Simulation summary

When CoRh$_3$ intermetallic [P$\bar{6}$m2] is calculated with r²SCAN, the volume per atom is 13 Å³ per atom.